DFT results

| Formula | Space group | Method | Result |
|---|---|---|---|
| chlorine monofluoride (ClF) | P2$_{1}$/c | rev-vdW-DF2 | density 2.42 g/cc; energy relative to competing phases 62 meV per atom |
| Ba$_{2}$LuO$_{3}$(O$_{2}$) | C2/m | r²SCAN | atomic volume 16.3 Å³ per atom |